{"compound": "Ag3B5O9", "space_group": "P2_12_12_1", "method": "r2SCAN", "density [g/cm^3]": 4.96, "energy above the convex hull of competing phases [meV atom⁻¹]": -7, "E_coh [eV atom⁻¹]": 5.79}
{"compound": "GdY2H4", "space_group": "R-3m", "method": "r2SCAN", "density [g/cm^3]": 5.36, "energy above the convex hull of competing phases [meV atom⁻¹]": 19, "E_coh [eV atom⁻¹]": 3.75, "total density of states (TDOS) at EF [per eV per atom]": 0.30}
{"compound": "GaSeCl", "space_group": "Pnnm", "experimental value": "GaSeCl (phase not stated): density 3.54 g/cm³", "method": "PBE", "density [g/cm^3]": 3.34, "energy above the convex hull of competing phases [meV atom⁻¹]": -40, "E_coh [eV atom⁻¹]": 3.10}
{"compound": "OsSe2", "space_group": "Pa-3", "experimental value": "cohesive energy 4.42 eV per atom (heats of formation)", "method": "r2SCAN", "density [g/cm^3]": 10.84, "E_coh [eV atom⁻¹]": 4.66, "total density of states (TDOS) at EF [per eV per atom]": 0.018}
{"compound": "AgInS2", "space_group": "P3m1", "experimental value": "AgInS2 (chalcopyrite, I-42d): density 5 g/cm³ (low-temperature form)", "method": "r2SCAN+rVV10", "density [g/cm^3]": 5.58, "E_coh [eV atom⁻¹]": 3.54}
{"compound": "HgAs2", "space_group": "Pna2_1", "method": "r2SCAN+rVV10", "density [g/cm^3]": 7.18, "energy above the convex hull of competing phases [meV atom⁻¹]": 56, "E_coh [eV atom⁻¹]": 2.23}
{"compound": "MnAlSb2O6", "space_group": "P-1", "method": "r2SCAN+rVV10", "density [g/cm^3]": 4.89, "E_coh [eV atom⁻¹]": 5.06}
{"compound": "AlSeI", "space_group": "P21/m", "experimental value": "density 3.3 g/cm³ (monoclinic)", "method": "r2SCAN+rVV10", "density [g/cm^3]": 3.97, "energy above the convex hull of competing phases [meV atom⁻¹]": 32, "E_coh [eV atom⁻¹]": 3.51}
{"compound": "Ti2VRh3As3", "space_group": "Imm2", "method": "r2SCAN", "density [g/cm^3]": 7.57, "energy above the convex hull of competing phases [meV atom⁻¹]": 53, "E_coh [eV atom⁻¹]": 5.16, "total density of states (TDOS) at EF [per eV per atom]": 0.25}
{"compound": "MnFeF4", "space_group": "I4_1md", "method": "r2SCAN+U", "density [g/cm^3]": 4.06, "energy above the convex hull of competing phases [meV atom⁻¹]": 4}
{"compound": "KCuTe", "space_group": "P6_3/mmc", "method": "r2SCAN+rVV10", "density [g/cm^3]": 4.56, "energy above the convex hull of competing phases [meV atom⁻¹]": 2, "E_coh [eV atom⁻¹]": 3.21}
{"compound": "HgGaAlTe4", "space_group": "I-4", "method": "r2SCAN+rVV10", "density [g/cm^3]": 6.00, "energy above the convex hull of competing phases [meV atom⁻¹]": 0, "E_coh [eV atom⁻¹]": 2.91}
{"compound": "Ca3WO6", "space_group": "R3", "method": "r2SCAN+U", "density [g/cm^3]": 4.98, "energy above the convex hull of competing phases [meV atom⁻¹]": 30}
{"compound": "alpha-Li3AlH6", "experimental value": "density 1.02 g/cm³", "method": "r2SCAN", "density [g/cm^3]": 1.03, "energy above the convex hull of competing phases [meV atom⁻¹]": -16, "E_coh [eV atom⁻¹]": 2.57}
{"compound": "MgGa2SiN4", "space_group": "Pc", "method": "PBE", "density [g/cm^3]": 4.56, "energy above the convex hull of competing phases [meV atom⁻¹]": 26, "E_coh [eV atom⁻¹]": 4.82}
{"compound": "CuBr2Cl4", "space_group": "C2/m", "method": "PBE", "density [g/cm^3]": 2.03, "energy above the convex hull of competing phases [meV atom⁻¹]": 49, "E_coh [eV atom⁻¹]": 1.96}